First-principles data

MoReB [Fmmm], (111) surface | r2SCAN meta-GGA | work function: 4.39 eV
CeWFeB<sub>6</sub> [Imm2] | r2SCAN meta-GGA | bulk modulus: 226 GPa
TlCu<sub>2</sub>GaTe<sub>4</sub> [I-4] | r2SCAN meta-GGA | volume: 29.4 Å³ per atom
CsK2YF6 [F-43m] | r2SCAN meta-GGA | formation energy: -3.55 eV per atom